Calculated properties

Within HSE, HgHfTiAg (Cmm2) is found to have a density of states within about 0.4 eV of the Fermi energy of 0.332 states/eV per atom.